Simulation summary

compound & system & method & remark & ΔrE for separately adsorbed species [eV] \\
\hline
protonation of adsorbed acac by CH₃OH* to form Hacac* and CH₃O* on Ru(10-15) & Hacac: acetylacetone (enol), acac: acetylacetonate & RPBE//rev-vdW-DF2 & not checked against measurements & -0.10 \\